Computed values

At the rev-vdW-DF2 level, Rh(CO) adsorbate on RhSi(011) in the MnP structure type (axis setting b < a < c), Si-terminated and precovered with 15.2 Si atoms per nm² (1.58 nm² cell) shows a shortest bond from adsorbate Rh to surface Si of 2.33 Å, a Rh-C bond length within the adsorbate of 1.93 Å and a C-O bond length within the adsorbate of 1.15 Å.